Calculated properties

| Crystal | Symmetry | Functional | Result |
|---|---|---|---|
| half-Heusler ThNiSn | - | r2SCAN+rVV10 | volumetric mass density 9.74 g/cm^3; energy relative to competing phases -93 meV/atom; cohesive energy (E_coh) 5.64 eV/atom |
| GaAlSb2 | P-4m2 | hybrid DFT (HSE06) | calculated minimum direct energy gap 1.22 eV; volumetric mass density 4.85 g/cm^3; energy relative to competing phases 4 meV/atom |